First-principles data

| crystal | space group | case | method | remark | result |
|---|---|---|---|---|---|
| TiVTe4 | P2/m | two-dimensional structure, 2-layer | r2SCAN+D3(BJ) | - | near-Fermi-level density of states (DOS, window half-width ≈ 0.2 eV) 0.396 states/eV per atom; DOS spin polarization near E_F 43.42 %; max. atomic spin moment m_s 1.675 μ_B |
| L12 MnPt3 | Pm-3m | (111) surface, 4.5 Å film | PBEsol | doubtful | total magnetic moment per atom 1.2 μB per atom |
| Ag3IBr2 | P-3m1 | neutral Ag vacancy (next to 6 Br), 24-atom cell | PBE | - | calculated maximum gap around the Fermi energy 0.830 eV; calculated highest occupied to lowest unoccupied eigenvalue gap 0.000 eV |
| BaSnF4 | P4/nmm | sheet, 2 layers | PBE+D3 | - | cleavage energy E_cl 0.3 J m⁻² |
| ScAl2In3N6 | C2/m | (010) surface, 9.4 Å thick | vdW-DF2 | - | work function φ 4.9 eV |
| NbWSe4 | - | two-dimensional structure | r2SCAN+rVV10 | - | near-Fermi-level density of states (DOS, window half-width ≈ 0.4 eV) 0.449 states/eV per atom |
| TiSiC2 | P63mc | - | PBE | doubtful | static relative permittivity 24 |
| MgZn5O6 | Cm | Fe substituting for Zn (FeZn) (site 3 of 5), doped with 20% iron | r2SCAN | - | length of lattice vector a 11.91 Å; cell parameter along the b axis 3.282 Å; cell length c 7.560 Å; ⟨d⟩ from the doped site to its 4 NNs 1.982 Å; volume change per atom 0.985 % |
| ordered Ga0.5Al0.5P0.5As0.5 | R3m | neutral As vacancy (VAs), 28 atoms per supercell | LDA | - | calculated maximum gap around the Fermi energy 1.020 eV; calculated highest occupied to lowest unoccupied eigenvalue gap 0.000 eV |
| Mg2SnBr6 | C2/m | two-dimensional structure, layer count 1 | PET-MAD-S 1.6+D3(BJ) (machine-learned potential) | - | cleavage energy E_cl 0.2 J m⁻² |
| RuCoSi2 | P21 | - | SevenNet-l3i5 (machine-learned potential) | - | K_0 193 GPa |
| Bi2O2Se | I4/mmm | (101) surface, 3.7 Å film | PBEsol | - | electron affinity 3.4 eV |
| cubic perovskite ScRh3B | - | neutral Sc on the Rh site (ScRh), 40 atoms per supercell | PBEsol | - | near-Fermi-level density of states (DOS, window half-width ≈ 0.4 eV) 0.405 states/eV per atom |
| hunchunite (Au2Pb) | - | neutral Pb vacancy (VPb), supercell of 24 atoms, under lead-rich conditions | PBEsol | doubtful | energy of formation 0.8 eV |
| fluorite-type Al2Cu | Fm-3m | neutral Al vacancy, 24-atom cell | PBEsol+D3(BJ) | - | near-Fermi-level density of states (DOS, window half-width ≈ 0.4 eV) 0.335 states/eV per atom |
| InTeI | P21/c | sheet, 1 layer | r2SCAN+D3(BJ) | - | electron band mass 1.17 m₀ |
| ordered Sn0.5Si0.25Ge0.25O2 | Immm | - | PBEsol | - | length of lattice vector a 6.010 Å; cell parameter along the b axis 6.375 Å; cell length c 6.491 Å |
| InGaSeTe | P1 | Bi substituting for Te (site 1 of 2), 1 in 8 | PBE+D3(BJ) | - | energy of substitution 1.3 eV |
| BaTe | - | (110) film, about 10 Å thick, with Cd for the outermost Ba | PBE0@PBE | - | electron affinity 5.0 eV |
| ordered Bi3SbSe0.5S5.5 | - | two-dimensional structure | r2SCAN | doubtful: it includes the strain energy of another functional's geometry | ΔE_mix vs. isostructural 2D Bi3SbSe6 and 2D Bi3SbS6 6.339 meV atom⁻¹ |
| orthorhombic NaO4Cl | Cmcm | neutral Cl vacancy, 36-atom cell, from the pure elements | MACE-MPA-0+D3(BJ) (machine-learned potential) | - | energy of formation 1.6 eV |
| ordered Sn0.5Si0.5O2 | I41/amd | (110) surface, 7.0 Å thick | HSE06@PBE | - | calculated bandgap 3.3 eV |
| ordered Sb2S1.5Te1.5 | C2/m | two-dimensional structure, layer count 1 | HSE06@PBE | - | E_vac − E_VBM 5.4 eV |
| CoAuAl3 | P3m1 | (11-20) surface, 8.2 Å thick | PET-OMat-S (machine-learned potential) | - | surface energy σ 1.3 J m⁻² |